[RPBE-D3//r2SCAN+rVV10] SO2 on amorphous HfO2 with 6.7 OH/nm², coverage 0.84 per nm², intact (remark: not checked against measurements; distant slab atoms move, so it may depend on the cell's size; one small patch, and a learned potential made the glass): electronic adsorption energy ΔE_ads, exothermic negative = -0.54 eV
[r2SCAN meta-GGA] Al (Fm-3m), substitutional-interstitial Cu-B pair (Cu on the Al site), 108-site supercell, 3.59 Å apart, sharing 3 host neighbours, B beside 6 Al (remark: not checked against measurements; may not be converged with the k-mesh): Eb (positive if bound) = 0.059 eV